## InP–In0.5625Al0.4375As0.9375P0.0625 heterointerface, pseudomorphic on InP(001)
HSE06 with spin–orbit coupling results
conduction band lineup (In0.5625Al0.4375As0.9375P0.0625 measured from InP): 0.158 eV
valence band lineup (InP measured from In0.5625Al0.4375As0.9375P0.0625): -0.201 eV
calculated energy gap of InP: 1.384 eV
calculated energy gap of In0.5625Al0.4375As0.9375P0.0625: 1.341 eV

## Ni3Sn4 contact to c-BN(001)
r2SCAN with HSE06 band edges results
remark: this method failed its lab check
φ_Bn: 3.26 eV
φ_Bp: 2.52 eV

## HgCdS (31.25% Hg)–HgZnSe (43.75% Hg) heterointerface, pseudomorphic on InP(001)
HSE06 with spin–orbit coupling results
conduction band lineup (Hg0.4375Zn0.5625Se measured from Hg0.3125Cd0.6875S): 0.031 eV
valence band lineup (Hg0.3125Cd0.6875S measured from Hg0.4375Zn0.5625Se): -0.518 eV
calculated energy gap of Hg0.3125Cd0.6875S: 1.474 eV
calculated energy gap of Hg0.4375Zn0.5625Se: 0.986 eV

## a-Ca0.8Si0.2O1.2/monolayer WSe2 gate stack
r2SCAN with hybrid band edges results
remark: a learned potential made the glass; this method failed its lab check
conduction band offset (CBO, Ca0.8Si0.2O1.2 minus WSe2): 2.798 eV
valence band offset (VBO, barrier for holes from WSe2 into Ca0.8Si0.2O1.2): 1.356 eV

## SrHfO3/LaScO3 on LaScO3(001)
a dielectric-dependent hybrid with spin–orbit coupling results
valence band lineup (SrHfO3 measured from LaScO3): -0.517 eV
calculated energy gap of SrHfO3: 6.402 eV
calculated energy gap of LaScO3: 6.168 eV

## Cu(111) on Y2O3(110) (bixbyite structure)
r2SCAN+rVV10 with HSE06 band edges results
φ_Bn: 2.52 eV

## Pnnm FeSe2(010) grown on P4/mmm K2PdCl4(001)
r2SCAN+rVV10 results
W_sep: 0.16 J/m²
shortest interatomic distance across the interface: 3.19 angstrom
interfacial dipole shift: 0.91 eV

## Fm-3m Ni(110) on Pnma LaYO3(100)
r2SCAN+rVV10 results
shortest interatomic distance across the interface: 1.92 angstrom
interfacial dipole shift: 1.43 eV

## TiC on AlN(0001)
r²SCAN results
interfacial energy: 1.40 J/m²

## Pa-3 SrN2O6(110) grown on Fm-3m Li3Sb(110)
r2SCAN+rVV10 results
W_sep: 0.58 J/m²
shortest interatomic distance across the interface: 2.00 angstrom
interfacial dipole shift: -0.44 eV

## Fm-3m ErSb(100) deposited on Pm-3m BaZrO3(100)
r2SCAN+rVV10 with HSE06 band edges results
remark: this method failed a lab check: a barrier's change between two metals on one substrate; 4f levels left out
φ_Bn: 0.24 eV
φ_Bp: 4.44 eV

## AuCu contact to AlN(10-10)
r²SCAN results
interfacial energy: 2.09 J/m²

## Pd2B contact to Si(111)
r2SCAN with HSE06 band edges results
remark: this method failed its lab check
φ_Bn: 0.62 eV
φ_Bp: 0.50 eV

## Cmcm ZrSi2(010) grown on I41/a BaAu2O4(112)
r2SCAN+rVV10 results
remark: this method failed a lab check: work of separation
W_sep: 5.34 J/m²

## P63/mmc Ta2GaC(0001) on Fm-3m LiBr(100)
r2SCAN+rVV10 results
remark: this method failed a lab check: work of separation
W_sep: 0.60 J/m²

## Cu(111) on top of tungsten carbide-structured TaN(10−10)
r2SCAN+rVV10 results
W_sep: 2.10 J/m²
interfacial work of adhesion (bounded above by 2γ of the metal): 2.10 J/m²
contact angle θ: 82 deg
vertical distance across the interface: 1.91 angstrom

## P212121 BaGeO3(001) on I-42d MgGeAs2(001)
r2SCAN+rVV10 results
W_sep: 0.82 J/m²
shortest interatomic distance across the interface: 1.94 angstrom
interfacial dipole shift: -2.36 eV

## P63mc MoN(10-10) on Cmcm TiSi2(010)
r2SCAN+rVV10 results
W_sep: 3.43 J/m²
shortest interatomic distance across the interface: 2.10 angstrom
Φ(MoN) − Φ(TiSi2): 1.02 eV

## Pbam Bi2Al4O9(100)/P-4m2 AlInP2(112) [zincblende (110)]
r2SCAN+rVV10 with HSE06 band edges results
valence band lineup (Bi2Al4O9 measured from AlInP2): -2.38 eV
conduction band lineup (Bi2Al4O9 measured from AlInP2): -0.71 eV

## YB12 contact to N-terminated diamond(100)
r²SCAN results
interfacial energy: 1.64 J/m²

## crystalline NbRu on amorphous Al2O3
r²SCAN results
remark: a learned potential made the glass; this method failed its lab check
WF_eff: 4.424 eV

## P6/mmm LaCu2(0001) deposited on P21/c Bi2O3(010)
r2SCAN+rVV10 with HSE06 band edges results
remark: this method failed a lab check: a barrier's change between two metals on one substrate
φ_Bp: 2.49 eV

## lithium in titanium at 550 K
r²SCAN results
grain boundary segregation free energy: -0.184 eV
solute segregation energy at the strongest trapping site: -0.222 eV
volume increase per atom of solute in solid solution: -1.914 Å^3

## I-42d AgAlSe2(101) on I-42d AgGaS2(101)
r2SCAN+rVV10 results
remark: not checked against measurements
valence band lineup (AgAlSe2 measured from AgGaS2): 0.13 eV
conduction band lineup (AgAlSe2 measured from AgGaS2): 0.32 eV